DFT results

Q: What does DFT (PBEsol) give for the band of the symmetric B-O stretch of OH bonded to B (mixed with the Si-O stretch of O bonded to B and Si; motion of the slab's own bonds; one mode per cell) at the reacting site before the step B-O-H* + Hf(NMe2)4 → B-O-Hf(NMe2)3* + HNMe2 (earlier: BCl3 binds at O-H and loses Cl as HCl, then H2O replaces the grafted group's Cl with OH, releasing HCl (twice)) on α-cristobalite SiO₂(101) slab bearing 4.9 single silanols (≡Si-OH) per square nanometer of surface (supercell cross-section 1.6 nm²)?
A: The average length of the bonds undergoing the stretching vibration is 1.378 Å.

Q: What does rev-vdW-DF2 give for the band of the Si-N stretch of NH bonded to Hf and Si (one mode per cell) at the reacting site after the step N-Hf(NH2)(NEtMe)2* + NH3 → N-Hf(NH2)2(NEtMe)* + HNEtMe (earlier: Hf(NEtMe)4 binds at N-H and loses NEtMe as HNEtMe, then NH3 replaces the grafted group's NEtMe with NH2, releasing HNEtMe) on β-Si3N4(0001) with 6.0 NH2 and 6.0 NH per nm² (1.5 nm² cell) (remark: the product may have lower forms)?
A: The average length of the bonds undergoing the stretching vibration is 1.717 Å.